Computed values

alpha-titanium (P63/mmc, No. 194), +5.4% shear strain between [0001] and [11-20] | MEAM (force field) | elastic strain energy: 6.962 meV per atom | σ_shear: 2.495 GPa